Simulation summary

Q: What does r2SCAN molecular dynamics give for one impact of a neutral 25 eV Ar atom on Si(110), with one H on each top Si atom (incident along the normal, on a line that passes 1.30 Å from H 1.2 Å above the top and 1.31 Å from Si at the top, slab at 0 K) (remark: one trajectory, not a mean)?
A: The maximum depth d_max of Ar below the topmost host atom (negative above it) is 1.16 Å, the distance of closest approach between the projectile and any H atom is 1.99 Å, the distance of closest approach between the projectile and any Si atom is 1.78 Å, the energy of the most energetic Si recoil in the target is 3.40 eV and the energy of the most energetic H recoil in the target is 0.97 eV.

Task: estimate the optB88-vdW//rev-vdW-DF2 result for decomposition of adsorbed AlH(CH₃)₂ to adsorbed AlH(CH₃) and adsorbed CH₃ on Al/Ru-terminated RuAl(110) (remark: the same calculation in rev-vdW-DF2 missed its lab check; it probably has a faster way to split; the saddle is mainly another motion than the bond's breaking).
Answer: Ea from the adsorbed reactant 0.07 eV and apparent activation energy relative to the gas-phase reactant -2.61 eV

Q: What does DFT-r2SCAN give for diffusion of interstitial P in Al in Fm3̄m, no. 225 (at the highest saddle for diffusion in three dimensions, P next to 4 Al)?
A: The d_min(P-Al) is 2.22 Å, the P offset from the nearest ideal Al position is 1.68 Å and the P jump distance is 1.29 Å.

Task: estimate the B3LYP-D4/C-PCM result for the second intermediate in the aqueous cleavage of the Si-Sb bond of SiF3-SbH2 (a cluster model of antimony-doped silicon) by water (3 further explicit waters, in pure water, associative path; at this point: with the bond broken and a new group on the center).
Answer: Si–Sb_LG distance (LG: leaving group) 4.468 Å, Si–O bond distance (new bond) 1.590 Å and new bond–leaving group bond angle 38 deg

Task: estimate the transition-state theory on r2SCAN+rVV10 result for the reaction O-Ti(NMe2)3* + H2O → O-Ti(NMe2)2(OH)* + HNMe2 (co-reactant's ligand exchange; following O-H* + Ti(NMe2)4 → O-Ti(NMe2)3* + HNMe2; the grafted Ti is bonded to two O and one OH of the surface) on (001) surface of monoclinic ZrO₂, hydroxylated with 7.5 bridging OH per nm² (1.07 nm² cell) (remark: this method missed its lab check on barriers; a higher saddle may lie on the way; a lower path may exist; the barrier may be largely the molecule's release from another site).
Answer: log10 of the number of barrier crossings per second per free site from the gas at 1 Torr and 200 °C -6.5, log10 of the number of barrier crossings per second per free site from the gas at 1 Torr and 300 °C -5.0, log10 of the number of barrier crossings per second per free site from the gas at 1 Torr and 400 °C -3.9, log_10 k(100 °C) for barrier crossing by the adsorbed reactant (k in s⁻¹) -9.3, log_10 k(200 °C) for barrier crossing by the adsorbed reactant (k in s⁻¹) -4.6 and log_10 k(300 °C) for barrier crossing by the adsorbed reactant (k in s⁻¹) -1.5

Task: estimate the RPBE//rev-vdW-DF2 result for N2H4 adsorbed on Rh(211) precovered with 1.7 acac per nm² (1.78 nm² cell, acac: acetylacetonate) (remark: the same calculation in rev-vdW-DF2 missed its lab check on clean surfaces).
Answer: E_ads (negative if bound) -0.78 eV

Task: estimate the harmonic transition-state theory on rev-vdW-DF2 result for the reaction SiFI2* → SiFI* + I* on Mo/Si-terminated tetragonal MoSi2(110) (remark: this method missed its lab check on barriers).
Answer: log₁₀ of the forward rate constant kf (s⁻¹) at 200 °C 10.7, log₁₀ of the forward rate constant kf (s⁻¹) at 300 °C 11.2, log₁₀ of the forward rate constant kf (s⁻¹) at 400 °C 11.4 and log₁₀(k_−1/s⁻¹), reverse step, per site with θ = 1 for each reacting adsorbate, T = 300 °C 13.0

Q: What does DFT (LDA) give for yttrium-doped Hf₀.₂₅Zr₀.₇₅O₂ in the polar Pca2_1 phase, Y on 12.5% of cation sites with compensating V_O on 3.12% of O sites (stress-free, one quasi-random Zr21Hf7Y4O62 cell, lowest unconstrained path found for polarization reversal in 32 formula units) (remark: not checked against measurements; a more distorted form of the stress-free polar phase is lower)?
A: The ferroelectric switching energy barrier is 4.1 meV per formula unit.

Task: estimate the DFT-r2SCAN result for an O atom (bonded to 2 In and 1 Zn; to 3 In and 1 Zn without the defect; 3.44 Å from the defect) at an O vacancy (charge +2; the missing O was bonded to 3 In and 1 Zn; nearest metals Zn at 2.1 Å, In at 2.5 Å, In at 2.6 Å, In at 2.8 Å and Zn at 3.1 Å) in amorphous indium gallium zinc oxide with an atomic ratio of In:Ga:Zn = 5:1:3 (remark: not checked against measurements; a learned potential made the glass; includes a lasting rearrangement of the glass; without the cell's charged background, about 0.2 eV higher per unit of positive charge; with the core hole its sign may differ).
Answer: initial-state contribution to the O 1s binding energy shift from the average over O atoms in the defect-free film -0.50 eV and O 1s binding energy shift in the initial-state approximation, relative to the same atom without the defect -0.10 eV

Task: estimate the DFT-r2SCAN result for Mn at the Ga position neighboring Be at an interstitial site in wurtzite GaN in P6₃mc, no. 186 (charge +1, Cs symmetry, local vibrational mode: the 5th highest of 7, in a phonon gap).
Answer: mode KE fraction on one Ga (2.62 Å from defect Be) 0.02 and vibration angle of the defect's Be atom with respect to the c-axis 9 deg

Task: estimate the DFT-r2SCAN result for an O atom (bonded to 1 In and 2 Ga; 3.53 Å from the defect) at an O vacancy (charge 0; the missing O was bonded to 1 In and 2 Ga; nearest metals Ga at 1.5 Å, In at 1.8 Å, Ga at 2.3 Å, Ga at 3.2 Å and Ga at 3.4 Å) in amorphous indium-gallium oxide (1:5 In:Ga) (remark: not checked against measurements; a learned potential made the glass; with the core hole its sign may differ).
Answer: initial-state contribution to the O 1s binding energy shift from the average over O atoms in the defect-free film 0.22 eV and O 1s binding energy shift in the initial-state approximation, relative to the same atom without the defect 0.01 eV

Task: estimate the DFT-r2SCAN result for Pd at an interstitial site in Nb₂N in P3̄1m, no. 162 (remark: not checked against measurements; a lower, disordered structure isn't counted).
Answer: solution energy of Pd relative to bulk Pd 5.32 eV

Q: What does optB88-vdW//rev-vdW-DF2 give for SiH₂Cl₂* → SiHCl₂* + H* on Cl-precovered, Si-terminated NiSi₂(111) (8.7 Cl/nm²) (1.15 nm² cell) (remark: not checked against measurements; the surface itself rearranges; an adsorbed state may be short-lived)?
A: The energy of reaction with all species adsorbed separately is 0.95 eV.

Q: What does ωB97M-V/C-PCM//B3LYP-D4 give for the oxidation of the Si–H bond in the silicon cluster model SiH(SiH₃)F–H by aqueous H₂O₂ (3 further explicit waters, etchant at 1 mol/L, multistep oxidation) (remark: this method missed its lab check)?
A: The ΔG of the reactant complex vs. separated reactants (25 °C) is 23.0 kJ/mol, the Gibbs energy of the addition intermediate at 25 °C measured from the isolated reactants is 52.8 kJ/mol, the TS2 free energy relative to the sum of the isolated reactants (H-O forms as Si-H and O-O break with H transfer, T = 25 °C) is 120.8 kJ/mol and the ΔG(separated reactants → product complex) at 25 °C is -421.5 kJ/mol.

Task: estimate the HSE06 ΔSCF on r2SCAN geometries result for a Ga atom (with a share of the trapped electrons; neighbours O at 1.92 and 2.04 Å; nearest metal Zn at 2.68 Å; 2.22 Å from the defect) at an O vacancy holding one H (charge -1; as H on metal; the missing O was bonded to 1 In, 2 Ga and 1 Zn; nearest metals Zn at 2.1 Å, In at 2.2 Å, Ga at 2.2 Å, Ga at 2.8 Å and Zn at 3.1 Å) in amorphous indium gallium zinc oxide with an atomic ratio of In:Ga:Zn = 1:4:1 (remark: not checked against measurements; a learned potential made the glass; it may ionize in a larger cell; metals trap two of the electrons, and in HSE06 such forms are almost never as stable as charge +1; without the cell's charged background, about 0.2 eV higher per unit of positive charge).
Answer: Ga 2p chemical shift in binding energy, referenced to the average of all Ga sites in the defect-free film -1.07 eV

Q: What does ωB97X-D3(BJ) give for the gas-phase silylation In(CH3)3 + Si2Cl6 → In(SiCl3)(CH3)2 + SiCl3CH3?
A: The ΔSTS (298 K, 1 bar, singlet, step 2 of 2, vs. separated reactants) is -206.8 J/(mol K) and the zero-point energy contribution to the transition-state enthalpy relative to the separated reactants (singlet pathway, step 2 of 2) is 10.0 kJ/mol.

Task: estimate the r2SCAN on HSE06 geometries result for an oxygen divacancy in InGaZnO₄ in P2/m, no. 10 (Ga and Zn ordered in rows, charge +1, spin 1/2, on the O site with 3 In and 1 Zn at a mean 2.12 Å and the O site with 3 In and 1 Zn at a mean 2.12 Å, about C2h symmetry, nucleus: In with 5 O at 2.12 to 2.20 Å, with the most spin, mean of 2 alike) (remark: this charge is never the stable one; the isotropic part lacks core polarization).
Answer: ¹¹⁵In isotropic hyperfine constant 1150 MHz and ¹¹⁵In anisotropic HF coupling A_aniso (A∥ = A_iso + 2A_aniso) 30.4 MHz

Task: estimate the TASK on r2SCAN+rVV10 geometries result for 2H-MoSe₂ (space group P63/mmc) with F replacing 2.08% of the Se atoms (6.7×10²⁰ cm⁻³) (bulk layered crystal, periodic array of neutral dopants, at the undoped r2SCAN+rVV10 lattice, site symmetry m, no spin-orbit coupling) (remark: not checked against measurements; another form is close in energy, and other methods may prefer it; one dopant per cell can't show mixed charge states).
Answer: host-band free-carrier count per dopant 0.00

Task: estimate the r2SCAN+rVV10 result for the initially clean α-Al₂O₃(11̄02) surface after adsorption of 8.2 HF molecules per nm² (1.22 nm² cell).
Answer: vacuum-referenced VBM of the slab's upper half -9.76 eV and LUMO level of the upper half of the slab relative to vacuum -2.40 eV

Task: estimate the transition-state theory on r2SCAN+rVV10 with PBEsol's prefactor result for a single Fe adatom at a close-packed step on the Nb(110) surface (remark: this method missed its lab check on barriers; the adatom is metastable, as it's lower once it enters or rearranges the surface; the slab's magnetism may be an artefact; the prefactor is assumed, and may be tenfold off).
Answer: Γex per path for step descent at 25 °C 1.5e+06 s⁻¹, Γex per path for step descent at 100 °C 2.6e+07 s⁻¹, Γex per path for step descent at 250 °C 6.5e+08 s⁻¹ and Γex per path for step descent at 400 °C 3.8e+09 s⁻¹

Q: What does transition-state theory on PBEsol with r2SCAN+rVV10's prefactor give for a single H adatom on clean AlN(101̄0) (remark: the same calculation in r2SCAN+rVV10 missed its lab check on barriers; the prefactor is assumed, and may be tenfold off)?
A: The hopping rate per path in the second easiest direction at 25 °C is 2.6e-14 s⁻¹, the hopping rate per path in the second easiest direction at 100 °C is 6.6e-09 s⁻¹, the hopping rate per path in the second easiest direction at 250 °C is 0.010 s⁻¹ and the hopping rate per path in the second easiest direction at 400 °C is 29 s⁻¹.

Task: estimate the HISS result for a missing W atom in 2H-WS₂ (net spin 1 μB at charge -1 and 2 μB at charge -2) (remark: the spin is unsure; an unsure charge correction; such values missed their lab check).
Answer: reorganization energy in charge state -1, from the optimized geometry of charge state -2 0.07 eV, mean number of phonons emitted (Huang–Rhys factor) on relaxing in charge state -1 from the charge -2 geometry 3.4, accepting-mode phonon energy ħΩ for charge state -1, along the -1/-2 configuration coordinate 20 meV, reorganization energy in charge state -2, from the optimized geometry of charge state -1 0.06 eV, mean number of phonons emitted (Huang–Rhys factor) on relaxing in charge state -2 from the charge -1 geometry 3.4 and accepting-mode phonon energy ħΩ for charge state -2, along the -1/-2 configuration coordinate 18 meV

Q: What does r2SCAN ΔSCF on r2SCAN+rVV10 geometries give for a surface Hf atom (bonded to 6 O, and to N of the adsorbate; 1.8 Å below the adsorbate-free surface's top heavy atom; one of 2 alike) beside the adsorbed product of the step O-H* + Sb(NMe2)3 → O-Sb(NMe2)2* + HNMe2 on hydroxylated monoclinic HfO2(-111), with 2.3 terminal OH and 2.3 bridging OH per nm² (coverage 0.76 per nm²) (remark: its lab check passed, but had no case like this; the product may have lower forms; less sure for a transition metal in a compound)?
A: The initial-state contribution to the Hf 4f7/2 core-level shift relative to the substrate peak is -0.01 eV.

Q: What does r2SCAN+rVV10 with spin–orbit coupling give for Hf on N's site in free-standing monolayer h-BN (remark: such values missed their lab check)?
A: The transition level ε(+2/+1) measured from the VBM is -1.55 eV and the absolute (+2/+1) transition level (vacuum level = 0) is -7.59 eV.